{"compound": "Na5Ca2LaN2(001) surface", "space_group": "Cm, monoclinic", "method": "r²SCAN+rVV10", "surface energy σ [J m-2]": 0.40}